First-principles data

GaAlNSb (P2221, No. 17); MACE-MPA-0 (machine-learned potential); energy of formation -0.3 eV/atom
Hf3MoW2N6 (P3, No. 143); PBE; energy of formation -1.0 eV/atom